Simulation summary

Q: What does time-dependent r2SCAN give for Ca2GaN (Cmcm)?
A: The main peak position of the TDDFT energy-loss function is 12.4 eV.

Task: estimate the time-dependent r2SCAN result for CoCrGe (P63/mmc).
Answer: main peak position of the TDDFT energy-loss function 21.7 eV